{"formula": "clean In-adatom InN(0001)-(2×2) surface", "case": "reaction GeH4(g) → GeH3* + H* (dissociative adsorption; GeH3 goes to the In rest atom and H to the In adatom) at an adatom and the nearest rest atom (bare In and bare In), 1.30 nm² slab cell", "xc": "r2SCAN+rVV10", "qB(reacting Ge, TS) [e]": 0.93, "qB(reacting H, TS) [e]": -0.28}